Simulation summary

According to r²SCAN, KMgPO4 (magnesium potassium phosphate) (Pna21) has a density of 2.53 g/cm³, an energy above the convex hull of competing phases of 12 meV/atom and an atomization energy per atom of 5.18 eV/atom.
According to r2SCAN+U, Bi2CuO4 (P4/ncc) has a density of 8.57 g/cm³ and an energy above the convex hull of competing phases of -29 meV/atom. Experiment gives it a density of 8.5 g/cm³ (kusachiite).
At the r2SCAN+rVV10 level, LiVS2 (lithium vanadium disulfide) (P31m) shows a density of 3.26 g/cm³, an energy above the convex hull of competing phases of -27 meV/atom and an atomization energy per atom of 4.56 eV/atom.
At the r2SCAN+rVV10 level, HgIn2S4 (mercury thioindate) (I-4) shows a density of 5.21 g/cm³, an energy above the convex hull of competing phases of 57 meV/atom and an atomization energy per atom of 3.22 eV/atom. In the lab, HgIn2S4 (spinel, Fd-3m) shows a density of 5.815 g/cm³ (X-ray density).
At the r²SCAN level, MoZn3Ga3 (R-3m) shows a density of 7.45 g/cm³, an energy above the convex hull of competing phases of 47 meV/atom, an atomization energy per atom of 2.72 eV/atom and an electronic DOS g(EF) of 0.39 per eV per atom.
At the r²SCAN level, LiSiC2 (I41/amd) shows a density of 1.52 g/cm³, an energy above the convex hull of competing phases of 731 meV/atom and an atomization energy per atom of 4.83 eV/atom.
At the HSE level, Hg2Ga4GeSiP8 (P-42m) shows a density of 5.06 g/cm³.
At the r²SCAN level, Nb4C3N (R-3m) shows a density of 7.84 g/cm³, an energy above the convex hull of competing phases of 45 meV/atom, an atomization energy per atom of 7.44 eV/atom and an electronic DOS g(EF) of 0.30 per eV per atom.